First-principles data

zinc beryllium chromium nitride (Zn2BeCrN4) in I-4, #82
functional: r2SCAN
ρ: 5.10 g/cm^3
energy relative to competing phases: 55 meV/atom
crystal binding energy relative to isolated atoms: 4.13 eV/atom

sodium gold sulfide (NaAuS) in Cmme, #67
functional: r2SCAN+rVV10
ρ: 6.04 g/cm^3
crystal binding energy relative to isolated atoms: 3.40 eV/atom